Simulation summary

| Crystal | Case | Theory | Remark | IIR per cell (E ⊥ surface) [km/mol] |
|---|---|---|---|---|
| 2×1-reconstructed (100) face of silicon with one hydrogen atom chemisorbed on every dimer atom | band of the rock of CH3 bonded to Al (the 2nd highest in wavenumber of 3 such; 2 modes per cell) at the reacting site after the step Si-H* + AlMe3 → Si-AlMe2* + CH4, simulation cell of 1.2 nm² | r2SCAN+rVV10 | not checked against measurements; this method's intensities are noisy on Si and Ge, and weak ones by twofold or more; the product may have lower forms | 0.1 |